First-principles data

Calculations on YScCuZn (space group F-43m) with r2SCAN yield a real part of the dielectric function at 633 nm of -3.3 and an imaginary relative permittivity (2nk) at 633 nm of 11.
With r²SCAN+rVV10, we obtain for 1T-Nb2CS2 a real part of the dielectric function at 633 nm of 9.8 and an imaginary relative permittivity (2nk) at 633 nm of 5.4.